Computed values

r2SCAN run on BaAgSn3(112) slab (I4mm), outermost layer Ag, subsurface BaSn2 finished: work function Φ = 3.67 eV
r2SCAN run on RuNb3S6 (P6322), (10-11) surface, ending in Nb over S, S, Nb, S and Ru finished: work function Φ = 4.07 eV
r2SCAN run on Sr2PdAuIn4(010) slab (Amm2), outermost layer Sr2PdAuIn4, subsurface Sr2PdAuIn4 finished: work function Φ = 3.58 eV
r2SCAN run on Mn3Nb(PO4)6 (R3), (01-12) surface, ending in O (out of 3 O) over O finished: work function Φ = 8.06 eV
r2SCAN run on SrPt3P (P4/nmm), (201) surface, ending in P over Pt finished: work function Φ = 4.17 eV
r2SCAN run on SrCaAu4(10-12) slab (P6/mmm), outermost layer Au, subsurface Au and SrCa finished: work function Φ = 3.35 eV
r2SCAN run on Ni2GeSi(100) slab (P21/m), outermost layer a half layer of Ge, subsurface Si finished: work function Φ = 4.85 eV
r2SCAN run on PtP2O7 (P21/c), (11-1) surface, ending in O over O (out of 3 O), O, P, PO2, O, 2 O (out of 3 O) and O finished: work function Φ = 8.78 eV
r2SCAN run on GaAl2C(10-11) slab (P63/mmc), outermost layer Al, subsurface C finished: work function Φ = 3.92 eV
r2SCAN run on Sr2MgPt4Sn3(101) slab (P-4m2), outermost layer 2 Sr, subsurface PtSn finished: work function Φ = 2.26 eV
r2SCAN run on Sc6InS4 (Cmcm), (001) surface, ending in half a plane of Sc over S finished: work function Φ = 2.25 eV
r2SCAN run on Pr3Tl5(110) slab (Cmcm), outermost layer Tl, subsurface Tl and 2 Pr finished: work function Φ = 3.50 eV